First-principles data

When F-doped Pt(111) (one substitutional dopant, site 4.6 Å below the surface) is calculated with rev-vdW-DF2, the perpendicular height of fluorine measured from the outermost atoms of the clean surface is -4.71 Å, the Δr(F) relative to the lattice site is 0.13 Å, the closest fluorine–platinum contact distance is 2.67 Å, the F Bader charge is -0.64 e and the greatest distance moved by a host atom is 0.09 Å.

We ran rev-vdW-DF2 on F in place of one Ti atom 2.2 Å below the TiN(100) surface (F moves off-site on relaxation) (remark: metastable, as a structure with a displaced host atom lies lower) and found that its perpendicular height of fluorine measured from the outermost atoms of the clean surface is -1.30 Å, its Δr(F) relative to the lattice site is 0.90 Å, its closest fluorine–nitrogen contact distance is 2.14 Å, its closest fluorine–titanium contact distance is 2.24 Å, its F Bader charge is -0.71 e and its greatest distance moved by a host atom is 0.85 Å.

When a single F_Si defect 0.4 Å beneath the Si-terminated TaSi2(10-12) surface (F moves off-site on relaxation) is calculated with rev-vdW-DF2, the perpendicular height of fluorine measured from the outermost atoms of the clean surface is -0.05 Å, the Δr(F) relative to the lattice site is 1.55 Å, the closest fluorine–tantalum contact distance is 2.11 Å, the F Bader charge is -0.73 e and the greatest distance moved by a host atom is 0.16 Å.

When a single F_Si defect 6.1 Å beneath the Si-terminated CoSi2(111) surface is calculated with rev-vdW-DF2, the perpendicular height of fluorine measured from the outermost atoms of the clean surface is -5.97 Å, the Δr(F) relative to the lattice site is 0.14 Å, the closest fluorine–cobalt contact distance is 2.16 Å, the F Bader charge is -0.71 e and the greatest distance moved by a host atom is 0.08 Å.

When subsurface interstitial F under the Al/Sc-terminated Al3Sc(111) surface (the most weakly bound atom of an adsorbed layer of 10.3 F atoms/nm² (9 per cell), with the others left on the surface, most stable site up to 2.15 Å deep) is calculated with rev-vdW-DF2, the perpendicular height of fluorine measured from the outermost atoms of the clean surface is -0.62 Å, the closest fluorine–aluminum contact distance is 1.94 Å, the closest fluorine–scandium contact distance is 2.17 Å, the d(F–F) to the nearest other atom of the adlayer is 2.40 Å and the F Bader charge is -1.04 e.

When F in place of one Si atom in the top plane of the Mo/Si-terminated tetragonal MoSi2(110) surface (F moves off-site on relaxation) is calculated with rev-vdW-DF2, the perpendicular height of fluorine measured from the outermost atoms of the clean surface is 1.38 Å, the Δr(F) relative to the lattice site is 2.30 Å, the closest fluorine–silicon contact distance is 1.80 Å, the F Bader charge is -0.85 e and the greatest distance moved by a host atom is 0.12 Å.

We ran rev-vdW-DF2 on F in place of one N atom in the top plane of the N-terminated ε-TaN(10-11) surface (remark: metastable, as the impurity lies lower away from the site) and found that its perpendicular height of fluorine measured from the outermost atoms of the clean surface is 0.22 Å, its Δr(F) relative to the lattice site is 0.24 Å, its closest fluorine–tantalum contact distance is 2.16 Å, its F Bader charge is -0.78 e and its greatest distance moved by a host atom is 0.11 Å.

When a subsurface F interstitial in RhAl(110) (Al/Rh termination) (1.3 F atoms/nm², lowest-energy site 2.15–4.3 Å below the surface) is calculated with rev-vdW-DF2, the perpendicular height of fluorine measured from the outermost atoms of the clean surface is -3.13 Å, the closest fluorine–aluminum contact distance is 1.78 Å and the F Bader charge is -0.99 e.